Relaxed structures from a DFT study of Cl substituting for Si at the coincidence interface of C54 TiSi2(001) with N-terminated TiN(111)

They can include metastable forms and reference structures, such as a clean host or a free molecule. Learned potentials proposed many of the starting structures, and made any amorphous part.

A periodic cell (ClN76Si79Ti97), relaxed in r2SCAN with the first 59 atoms held:
253
Lattice="11.873 4.1324 0 2.3153 12.3972 0 0.3063 0.0938 21.0042" pbc="T T T"
Ti 1.578 0.713 17.341
Ti 7.681 5.336 17.333
Ti 9.275 7.725 17.336
Ti 6.421 7.929 17.324
Ti 3.5 8.15 17.324
Ti 5.175 10.5 17.3
Ti 6.746 12.921 17.267
Ti 6.043 2.951 17.36
Ti 3.167 3.127 17.389
Ti 10.599 5.1 17.385
Ti 4.798 5.538 17.368
Ti 1.856 5.755 17.435
Ti 12.162 7.48 17.368
Ti 10.864 10.109 17.398
Ti 7.993 10.312 17.367
Ti 2.295 10.737 17.427
Ti 12.488 12.507 17.434
Ti 9.603 12.75 17.401
Ti 11.27 15.127 17.386
N 4.554 2.164 18.408
N 10.671 6.753 18.432
N 7.794 7.007 18.414
N 2.052 7.411 18.446
N 1.678 2.338 18.463
N 6.182 4.607 18.523
N 6.521 9.55 18.486
N 5.36 12.186 18.52
N 9.073 4.479 18.644
N 9.327 9.389 18.632
N 3.772 9.729 18.599
N 10.901 11.841 18.568
N 8.017 12.063 18.587
N 9.78 14.42 18.577
N 14.333 16.489 18.624
N 12.162 9.112 18.674
N 12.675 14.261 18.685
N 3.288 4.793 19.037
N 4.884 7.175 19.005
Ti 4.228 11.303 19.947
Si 6.691 12.444 19.869
Si 4.202 8.616 19.964
Ti 9.151 11.1 19.983
Si 9.044 5.598 20.117
Ti 6.818 7.095 20.14
Ti 11.35 15.359 20.13
Si 1.913 1.937 20.195
Ti 4.386 2.995 20.168
Si 6.701 4.378 20.225
Si 4.327 5.831 20.167
Ti 11.506 7.205 20.189
Si 9.211 8.439 20.199
Si 6.61 9.917 20.213
Si 9.079 14.273 20.209
Si 11.72 4.642 20.271
Ti 1.909 7.104 20.342
Si 11.635 9.757 20.302
Si 11.436 12.152 20.262
Si 13.279 13.705 20.264
Si 2.072 4.324 20.4
Ti 2.778 9.048 1.183
Si 2.749 11.768 1.247
Si 7.539 11.785 1.216
Ti 5.225 13.228 1.178
Ti 9.966 4.937 1.28
Ti 5.219 4.977 1.289
Si 5.187 7.702 1.279
Ti 7.577 9.057 1.266
Si 5.198 10.556 1.264
Ti 9.922 13.179 1.272
Si 12.327 14.662 1.334
Si 5.257 2.237 1.388
Si 0.536 2.27 1.4
Si 7.538 3.526 1.36
Si 2.888 3.591 1.388
Si 2.915 6.312 1.357
Si 7.675 6.34 1.353
Si 9.93 7.656 1.388
Si 9.968 10.418 1.356
Ti 12.386 9.081 1.455
Si 12.258 11.747 1.5
Si 2.844 10.484 3.345
Ti 0.447 0.787 3.402
Si 2.786 2.178 3.38
Si 5.248 6.378 3.439
Si 7.579 7.639 3.443
Si 2.78 7.691 3.415
Ti 5.199 9.098 3.371
Si 7.583 10.491 3.437
Si 5.191 11.836 3.401
Ti 7.556 13.178 3.421
Si 5.157 3.566 3.478
Si 9.869 3.555 3.475
Ti 7.565 4.925 3.497
Ti 2.825 4.965 3.507
Si 9.971 6.34 3.481
Si 12.264 7.666 3.536
Ti 9.952 9.062 3.516
Si 9.903 11.774 3.493
Ti 12.28 13.24 3.485
Si 9.933 14.598 3.487
Si 12.369 10.489 3.578
Si 4.07 1.767 5.343
Si 3.916 9.801 5.437
Si 3.937 12.432 5.409
Si 11.058 5.459 5.524
Si 6.495 8.406 5.492
Si 1.78 8.568 5.519
Ti 1.579 2.841 5.635
Si 8.771 4.236 5.648
Si 1.546 5.47 5.637
Si 6.266 5.549 5.581
Ti 4.024 7.105 5.585
Si 8.72 9.782 5.601
Si 8.731 12.525 5.644
Ti 13.491 15.24 5.576
Ti 6.356 2.891 5.708
Si 3.977 4.303 5.71
Ti 8.774 6.985 5.698
Si 11.198 8.489 5.655
Ti 11.142 11.094 5.731
Ti 6.34 11.163 5.676
Si 11.064 13.844 5.658
Si 2.93 1.109 7.142
Si 5.062 9.042 7.323
Si 1.592 7.221 7.426
Si 10.848 6.938 7.456
Si 8.102 8.649 7.644
Si 11.113 4.068 7.701
Ti 6.31 6.941 7.656
Ti 3.99 11.308 7.671
Si 2.27 4.06 7.822
Ti 8.861 11.006 7.798
Si 11.066 12.559 7.796
Si 8.858 13.747 7.824
Ti 11.104 15.214 7.841
Si 4.628 2.879 7.859
Si 6.559 4.384 7.898
Si 8.69 5.495 7.876
Si 3.728 6.133 7.856
Si 13.533 13.991 7.874
Si 0.981 1.525 8.291
Si 11.44 10.124 8.276
Cl 6.488 11.464 8.341
Si 9.777 8.838 9.415
Si 8.004 7.019 9.541
Si 4.978 7.859 9.516
Si 3.524 9.658 9.517
Ti 1.883 5.792 9.849
Ti 12.112 7.575 9.839
Ti 10.5 5.139 9.934
Ti 12.538 12.556 9.95
Ti 6.095 2.873 10.028
Ti 3.173 3.017 10.025
Ti 4.939 5.408 9.956
Ti 9.696 12.666 10.01
Si 3.852 12.185 10.056
Si 8.001 10.414 10.255
Si 11.336 15.142 10.29
N 3.323 4.791 11.031
N 11.996 4.173 11.095
N 10.713 6.748 11.107
N 4.962 7.155 11.138
N 2.012 7.423 11.085
N 9.334 9.421 11.08
N 6.651 9.662 11.109
N 4.586 2.188 11.158
N 1.685 2.465 11.191
N 9.13 4.284 11.209
N 6.228 4.535 11.18
N 7.831 6.972 11.243
N 12.334 9.156 11.15
N 11.052 11.824 11.179
N 8.184 11.926 11.18
N 5.146 12.217 11.213
N 12.57 14.197 11.205
N 9.851 14.384 11.183
N 3.606 9.848 11.262
Ti 3.079 1.494 12.349
Ti 9.254 6.025 12.325
Ti 6.325 6.211 12.339
Ti 3.357 6.487 12.288
Ti 10.829 8.417 12.304
Ti 5.087 8.892 12.27
Ti 2.14 9.044 12.338
Ti 12.359 10.815 12.321
Ti 6.589 11.328 12.319
Ti 7.543 3.68 12.42
Ti 4.666 3.892 12.421
Ti 1.852 4.125 12.36
Ti 12.137 5.865 12.352
Ti 7.906 8.624 12.404
Ti 9.613 11.054 12.416
Ti 8.222 13.645 12.358
Ti 3.733 11.465 12.501
Ti 11.125 13.426 12.499
Ti 12.838 15.802 12.464
N 6.065 2.927 13.634
N 3.172 3.157 13.644
N 10.6 5.102 13.618
N 7.712 5.317 13.63
N 4.788 5.546 13.612
N 1.917 5.771 13.626
N 12.188 7.521 13.605
N 9.321 7.704 13.602
N 6.41 7.914 13.584
N 3.534 8.131 13.58
N 10.917 10.081 13.646
N 8.038 10.318 13.606
N 5.16 10.512 13.595
N 6.752 12.943 13.623
N 1.568 0.769 13.655
N 2.263 10.71 13.676
N 12.526 12.477 13.651
N 9.632 12.711 13.659
N 11.285 15.11 13.682
Ti 7.789 6.974 14.842
Ti 4.923 7.195 14.819
Ti 6.52 9.59 14.844
Ti 5.256 12.188 14.846
Ti 4.566 2.226 14.859
Ti 1.678 2.435 14.882
Ti 11.934 4.155 14.927
Ti 9.084 4.37 14.89
Ti 6.183 4.595 14.918
Ti 3.309 4.825 14.907
Ti 10.669 6.762 14.864
Ti 2.031 7.399 14.922
Ti 12.292 9.169 14.872
Ti 9.417 9.378 14.883
Ti 3.644 9.803 14.865
Ti 11.029 11.761 14.941
Ti 8.154 11.967 14.85
Ti 12.666 14.154 14.918
Ti 9.778 14.387 14.896
N 3.058 1.491 16.083
N 7.576 3.649 16.127
N 4.67 3.884 16.132
N 1.798 4.099 16.138
N 12.07 5.821 16.118
N 9.189 6.044 16.121
N 6.275 6.255 16.109
N 3.409 6.471 16.143
N 10.795 8.451 16.115
N 7.894 8.65 16.079
N 5.028 8.84 16.074
N 9.504 11.054 16.149
N 6.648 11.247 16.057
N 3.773 11.457 16.125
N 8.263 13.67 16.09
N 2.141 9.072 16.155
N 12.4 10.823 16.174
N 11.135 13.447 16.16
N 12.775 15.817 16.161

A periodic cell (N76Si80Ti97), relaxed in r2SCAN with the first 59 atoms held:
253
Lattice="11.873 4.1324 0 2.3153 12.3972 0 0.3063 0.0938 21.0042" pbc="T T T"
Ti 1.578 0.713 17.341
Ti 7.681 5.336 17.333
Ti 9.275 7.725 17.336
Ti 6.421 7.929 17.324
Ti 3.5 8.15 17.324
Ti 5.175 10.5 17.3
Ti 6.746 12.921 17.267
Ti 6.043 2.951 17.36
Ti 3.167 3.127 17.389
Ti 10.599 5.1 17.385
Ti 4.798 5.538 17.368
Ti 1.856 5.755 17.435
Ti 12.162 7.48 17.368
Ti 10.864 10.109 17.398
Ti 7.993 10.312 17.367
Ti 2.295 10.737 17.427
Ti 12.488 12.507 17.434
Ti 9.603 12.75 17.401
Ti 11.27 15.127 17.386
N 4.554 2.164 18.408
N 10.671 6.753 18.432
N 7.794 7.007 18.414
N 2.052 7.411 18.446
N 1.678 2.338 18.463
N 6.182 4.607 18.523
N 6.521 9.55 18.486
N 5.36 12.186 18.52
N 9.073 4.479 18.644
N 9.327 9.389 18.632
N 3.772 9.729 18.599
N 10.901 11.841 18.568
N 8.017 12.063 18.587
N 9.78 14.42 18.577
N 14.333 16.489 18.624
N 12.162 9.112 18.674
N 12.675 14.261 18.685
N 3.288 4.793 19.037
N 4.884 7.175 19.005
Ti 4.228 11.303 19.947
Si 6.691 12.444 19.869
Si 4.202 8.616 19.964
Ti 9.151 11.1 19.983
Si 9.044 5.598 20.117
Ti 6.818 7.095 20.14
Ti 11.35 15.359 20.13
Si 1.913 1.937 20.195
Ti 4.386 2.995 20.168
Si 6.701 4.378 20.225
Si 4.327 5.831 20.167
Ti 11.506 7.205 20.189
Si 9.211 8.439 20.199
Si 6.61 9.917 20.213
Si 9.079 14.273 20.209
Si 11.72 4.642 20.271
Ti 1.909 7.104 20.342
Si 11.635 9.757 20.302
Si 11.436 12.152 20.262
Si 13.279 13.705 20.264
Si 2.072 4.324 20.4
Ti 2.776 9.04 1.185
Ti 7.576 9.042 1.249
Si 7.543 11.78 1.202
Ti 5.225 13.22 1.174
Ti 9.963 4.922 1.281
Ti 5.216 4.964 1.287
Si 7.671 6.328 1.35
Si 5.18 7.689 1.272
Si 5.186 10.543 1.252
Si 2.738 11.755 1.255
Ti 9.92 13.169 1.271
Si 12.33 14.646 1.349
Si 5.259 2.229 1.384
Si 0.535 2.253 1.401
Si 7.539 3.512 1.364
Si 2.884 3.578 1.384
Si 2.912 6.302 1.36
Si 9.931 7.639 1.382
Si 9.972 10.408 1.353
Ti 12.385 9.069 1.459
Si 12.259 11.744 1.513
Ti 0.455 0.777 3.415
Si 2.797 2.165 3.388
Si 5.249 6.358 3.429
Si 7.602 7.642 3.427
Si 2.768 7.672 3.423
Ti 5.185 9.083 3.358
Si 2.853 10.467 3.371
Si 7.595 10.464 3.389
Si 5.192 11.82 3.367
Ti 7.561 13.161 3.41
Si 5.157 3.541 3.476
Si 9.871 3.55 3.491
Ti 2.831 4.94 3.504
Ti 7.571 4.917 3.497
Si 9.974 6.329 3.475
Si 12.299 7.636 3.536
Ti 9.979 9.039 3.506
Si 9.93 11.764 3.489
Ti 12.306 13.223 3.529
Si 9.942 14.584 3.493
Si 12.386 10.471 3.592
Si 4.051 1.707 5.355
Si 6.394 8.323 5.424
Si 3.977 12.376 5.393
Si 11.047 5.444 5.517
Si 3.932 9.744 5.482
Si 8.751 9.823 5.509
Si 6.258 5.516 5.583
Ti 4.032 7.062 5.571
Si 1.795 8.496 5.614
Ti 6.38 11.122 5.583
Si 8.749 12.532 5.612
Ti 13.484 15.211 5.587
Ti 1.591 2.798 5.671
Ti 6.346 2.865 5.714
Si 3.976 4.239 5.697
Si 8.759 4.251 5.668
Si 1.61 5.481 5.655
Ti 8.759 6.987 5.673
Si 11.209 8.432 5.651
Si 11.056 13.826 5.69
Ti 11.147 11.055 5.759
Si 5.393 13.35 7.25
Si 7.777 8.847 7.423
Si 5.231 9.216 7.434
Si 10.842 6.898 7.474
Ti 6.253 6.945 7.639
Si 13.196 11.312 7.588
Si 11.058 4.108 7.675
Ti 8.849 11.041 7.74
Ti 3.903 11.295 7.667
Si 2.334 4.045 7.821
Si 11.038 12.525 7.84
Si 8.814 13.722 7.831
Ti 11.07 15.227 7.844
Si 4.636 2.887 7.882
Si 6.559 4.397 7.897
Si 8.647 5.582 7.903
Si 3.62 6.18 7.862
Si 13.464 13.997 7.896
Si 11.258 9.575 8.037
Si 6.35 11.345 8.131
Si 1.018 1.502 8.289
Si 7.996 7.189 9.524
Si 4.84 7.817 9.48
Si 9.389 9.168 9.501
Si 3.45 9.667 9.51
Ti 10.502 5.16 9.926
Ti 4.924 5.398 9.944
Ti 1.876 5.771 9.874
Ti 12.132 7.55 9.867
Ti 6.101 2.885 10.032
Ti 3.172 3.009 10.029
Si 7.542 10.744 10.025
Si 3.889 12.189 10.031
Ti 12.527 12.597 9.985
Ti 9.675 12.662 10.013
Si 11.323 15.162 10.286
N 3.314 4.797 11.03
N 12.007 4.183 11.079
N 10.716 6.765 11.099
N 4.945 7.164 11.122
N 1.996 7.423 11.092
N 12.328 9.152 11.145
N 6.633 9.691 11.101
N 4.586 2.198 11.164
N 1.677 2.469 11.187
N 9.128 4.3 11.206
N 6.22 4.547 11.178
N 7.822 6.989 11.231
N 9.445 9.393 11.239
N 11.042 11.822 11.165
N 8.153 11.951 11.163
N 5.155 12.223 11.225
N 12.562 14.216 11.206
N 9.848 14.391 11.184
N 3.602 9.849 11.253
Ti 3.074 1.494 12.347
Ti 9.246 6.041 12.312
Ti 6.322 6.234 12.323
Ti 3.35 6.492 12.294
Ti 10.843 8.413 12.309
Ti 5.074 8.894 12.267
Ti 2.138 9.047 12.346
Ti 12.35 10.82 12.324
Ti 7.54 3.693 12.417
Ti 4.658 3.904 12.419
Ti 1.853 4.125 12.373
Ti 12.136 5.852 12.362
Ti 7.923 8.664 12.369
Ti 9.589 11.043 12.397
Ti 6.596 11.325 12.384
Ti 8.217 13.666 12.363
Ti 3.733 11.469 12.484
Ti 11.114 13.435 12.5
Ti 12.838 15.811 12.455
N 6.063 2.94 13.635
N 3.174 3.16 13.649
N 10.593 5.108 13.615
N 7.707 5.329 13.621
N 4.788 5.554 13.608
N 1.911 5.775 13.63
N 12.194 7.515 13.621
N 9.315 7.707 13.603
N 6.412 7.927 13.571
N 3.529 8.136 13.581
N 10.912 10.088 13.648
N 8.032 10.325 13.611
N 5.149 10.514 13.603
N 12.52 12.481 13.649
N 6.75 12.958 13.634
N 1.568 0.769 13.657
N 2.262 10.718 13.672
N 9.625 12.717 13.656
N 11.282 15.117 13.678
Ti 7.779 6.979 14.84
Ti 4.917 7.197 14.818
Ti 6.515 9.586 14.849
Ti 5.251 12.194 14.848
Ti 4.567 2.23 14.86
Ti 1.678 2.44 14.885
Ti 11.931 4.158 14.925
Ti 9.083 4.377 14.884
Ti 6.182 4.602 14.914
Ti 3.309 4.832 14.908
Ti 10.67 6.763 14.869
Ti 2.028 7.402 14.919
Ti 12.294 9.168 14.883
Ti 9.412 9.383 14.875
Ti 3.643 9.809 14.863
Ti 11.027 11.77 14.944
Ti 8.156 11.976 14.857
Ti 12.661 14.158 14.918
Ti 9.778 14.394 14.895
N 3.061 1.492 16.087
N 7.575 3.654 16.125
N 4.669 3.888 16.132
N 1.8 4.101 16.141
N 12.07 5.821 16.118
N 9.187 6.048 16.117
N 6.272 6.258 16.109
N 3.406 6.474 16.145
N 10.792 8.454 16.114
N 7.894 8.651 16.08
N 5.026 8.841 16.074
N 6.647 11.249 16.056
N 3.771 11.458 16.126
N 8.263 13.674 16.092
N 2.14 9.075 16.154
N 12.399 10.826 16.173
N 9.504 11.056 16.151
N 11.134 13.451 16.161
N 12.773 15.819 16.159

A periodic cell (ClN76Si79Ti97), relaxed in r2SCAN with the first 59 atoms held:
253
Lattice="11.873 4.1324 0 2.3153 12.3972 0 0.3063 0.0938 21.0042" pbc="T T T"
Ti 1.578 0.713 17.341
Ti 7.681 5.336 17.333
Ti 9.275 7.725 17.336
Ti 6.421 7.929 17.324
Ti 3.5 8.15 17.324
Ti 5.175 10.5 17.3
Ti 6.746 12.921 17.267
Ti 6.043 2.951 17.36
Ti 3.167 3.127 17.389
Ti 10.599 5.1 17.385
Ti 4.798 5.538 17.368
Ti 1.856 5.755 17.435
Ti 12.162 7.48 17.368
Ti 10.864 10.109 17.398
Ti 7.993 10.312 17.367
Ti 2.295 10.737 17.427
Ti 12.488 12.507 17.434
Ti 9.603 12.75 17.401
Ti 11.27 15.127 17.386
N 4.554 2.164 18.408
N 10.671 6.753 18.432
N 7.794 7.007 18.414
N 2.052 7.411 18.446
N 1.678 2.338 18.463
N 6.182 4.607 18.523
N 6.521 9.55 18.486
N 5.36 12.186 18.52
N 9.073 4.479 18.644
N 9.327 9.389 18.632
N 3.772 9.729 18.599
N 10.901 11.841 18.568
N 8.017 12.063 18.587
N 9.78 14.42 18.577
N 14.333 16.489 18.624
N 12.162 9.112 18.674
N 12.675 14.261 18.685
N 3.288 4.793 19.037
N 4.884 7.175 19.005
Ti 4.228 11.303 19.947
Si 6.691 12.444 19.869
Si 4.202 8.616 19.964
Ti 9.151 11.1 19.983
Si 9.044 5.598 20.117
Ti 6.818 7.095 20.14
Ti 11.35 15.359 20.13
Si 1.913 1.937 20.195
Ti 4.386 2.995 20.168
Si 6.701 4.378 20.225
Si 4.327 5.831 20.167
Ti 11.506 7.205 20.189
Si 9.211 8.439 20.199
Si 6.61 9.917 20.213
Si 9.079 14.273 20.209
Si 11.72 4.642 20.271
Ti 1.909 7.104 20.342
Si 11.635 9.757 20.302
Si 11.436 12.152 20.262
Si 13.279 13.705 20.264
Si 2.072 4.324 20.4
Ti 2.781 9.052 1.194
Si 7.536 11.809 1.221
Ti 5.225 13.247 1.177
Ti 9.961 4.937 1.277
Ti 5.215 4.985 1.302
Si 5.178 7.701 1.298
Ti 7.573 9.057 1.256
Si 9.961 10.432 1.335
Si 5.198 10.57 1.269
Si 2.745 11.765 1.264
Ti 9.921 13.195 1.262
Si 12.327 14.666 1.333
Si 5.255 2.249 1.401
Si 0.541 2.254 1.409
Si 7.531 3.536 1.368
Si 2.873 3.593 1.412
Si 2.912 6.309 1.372
Si 7.664 6.35 1.371
Si 9.925 7.648 1.376
Ti 12.381 9.081 1.454
Si 12.268 11.761 1.492
Ti 0.45 0.785 3.435
Si 2.77 7.697 3.432
Ti 5.186 9.107 3.393
Si 2.858 10.478 3.396
Si 7.589 10.491 3.377
Si 5.106 11.862 3.377
Si 2.837 2.208 3.453
Si 5.105 3.562 3.501
Si 9.854 3.555 3.462
Ti 7.534 4.94 3.511
Si 9.95 6.343 3.463
Si 5.224 6.383 3.472
Si 7.545 7.666 3.465
Si 12.258 7.657 3.526
Ti 9.94 9.067 3.482
Si 9.892 11.798 3.452
Ti 7.498 13.212 3.461
Ti 12.263 13.242 3.481
Si 9.904 14.605 3.491
Ti 2.786 4.972 3.56
Si 12.348 10.491 3.561
Si 11.021 5.439 5.489
Si 6.414 8.451 5.527
Si 1.78 8.603 5.508
Si 3.984 9.809 5.524
Ti 6.375 11.235 5.507
Si 3.889 1.498 5.595
Si 8.741 4.226 5.636
Si 6.267 5.59 5.641
Ti 3.993 7.118 5.638
Si 11.15 8.423 5.592
Si 8.764 9.801 5.589
Ti 11.115 11.136 5.646
Si 4.032 12.585 5.573
Si 8.751 12.563 5.572
Ti 13.47 15.257 5.555
Ti 1.534 2.859 5.666
Ti 6.304 2.896 5.697
Si 3.947 4.287 5.742
Si 1.43 5.494 5.693
Ti 8.766 6.989 5.686
Si 11.066 13.854 5.667
Si 1.642 7.246 7.438
Si 10.93 6.732 7.464
Si 6.355 9.834 7.544
Si 11.131 4.125 7.663
Ti 6.348 7.072 7.706
Si 8.515 8.555 7.715
Ti 3.945 11.216 7.671
Ti 8.593 11.169 7.7
Si 4.536 2.591 7.792
Si 2.397 3.883 7.798
Si 8.622 5.47 7.849
Si 3.803 5.976 7.822
Si 11.036 12.474 7.772
Si 8.908 13.773 7.788
Si 13.436 14.028 7.819
Ti 11.085 15.225 7.822
Si 6.456 4.394 7.881
Si 4.326 8.644 7.859
Si 6.258 12.413 7.865
Si 1.397 1.468 8.042
Cl 11.591 9.421 8.71
Si 8.074 6.992 9.543
Si 9.458 9.801 9.527
Si 3.207 9.715 9.585
Si 7.169 11.025 9.822
Ti 10.512 5.139 9.894
Ti 1.939 5.736 9.885
Ti 12.238 7.418 9.931
Si 5.752 8.218 9.862
Ti 12.596 12.617 9.912
Ti 6.117 2.905 10.005
Ti 3.231 3.025 10.021
Ti 4.99 5.531 10.004
Si 3.883 12.215 9.967
Ti 9.678 12.635 9.967
Si 11.331 15.157 10.271
N 6.509 9.581 10.788
N 3.366 4.813 11.032
N 14.345 16.568 11.049
N 10.752 6.745 11.091
N 5.011 7.23 11.127
N 2.005 7.395 11.087
N 11.055 11.797 11.124
N 8.085 11.932 11.108
N 4.614 2.202 11.161
N 1.729 2.448 11.19
N 9.144 4.29 11.197
N 6.241 4.564 11.173
N 7.864 6.981 11.237
N 12.403 9.09 11.213
N 9.456 9.363 11.169
N 5.164 12.197 11.166
N 12.565 14.202 11.19
N 9.85 14.39 11.157
N 3.614 9.79 11.278
Ti 3.098 1.467 12.333
Ti 9.283 6.022 12.318
Ti 3.38 6.499 12.275
Ti 10.855 8.402 12.292
Ti 7.942 8.654 12.337
Ti 12.345 10.811 12.297
Ti 8.228 13.645 12.334
Ti 7.549 3.679 12.412
Ti 4.686 3.906 12.409
Ti 1.892 4.115 12.409
Ti 12.148 5.824 12.374
Ti 6.362 6.218 12.395
Ti 5 8.867 12.399
Ti 2.118 9.024 12.352
Ti 9.554 11.045 12.359
Ti 6.592 11.291 12.366
Ti 12.851 15.796 12.442
Ti 3.736 11.453 12.453
Ti 11.101 13.413 12.458
N 1.586 0.752 13.646
N 6.076 2.923 13.626
N 3.201 3.14 13.648
N 10.61 5.095 13.614
N 7.731 5.312 13.629
N 4.803 5.551 13.619
N 1.926 5.773 13.624
N 12.21 7.505 13.614
N 9.317 7.71 13.581
N 6.428 7.926 13.588
N 3.521 8.127 13.611
N 10.91 10.085 13.622
N 8.023 10.309 13.574
N 5.145 10.519 13.618
N 12.512 12.467 13.636
N 9.625 12.702 13.639
N 6.76 12.927 13.614
N 2.265 10.708 13.667
N 11.291 15.101 13.666
Ti 7.787 6.978 14.834
Ti 4.931 7.188 14.837
Ti 9.412 9.385 14.844
Ti 6.528 9.579 14.849
Ti 8.156 11.953 14.829
Ti 5.25 12.182 14.843
Ti 4.576 2.22 14.854
Ti 1.688 2.43 14.886
Ti 11.938 4.153 14.918
Ti 9.089 4.375 14.874
Ti 6.192 4.586 14.92
Ti 3.323 4.824 14.91
Ti 10.681 6.762 14.864
Ti 2.039 7.393 14.916
Ti 12.296 9.158 14.883
Ti 3.642 9.816 14.87
Ti 11.029 11.762 14.926
Ti 12.661 14.147 14.915
Ti 9.784 14.375 14.889
N 3.067 1.486 16.083
N 7.583 3.644 16.122
N 4.675 3.877 16.131
N 1.803 4.099 16.137
N 12.071 5.821 16.114
N 9.192 6.044 16.116
N 6.281 6.252 16.111
N 3.409 6.469 16.148
N 10.789 8.455 16.107
N 7.9 8.649 16.077
N 5.029 8.84 16.076
N 9.505 11.05 16.144
N 6.649 11.246 16.053
N 3.771 11.457 16.129
N 8.267 13.663 16.085
N 2.139 9.071 16.153
N 12.4 10.823 16.166
N 11.136 13.442 16.157
N 12.776 15.815 16.153
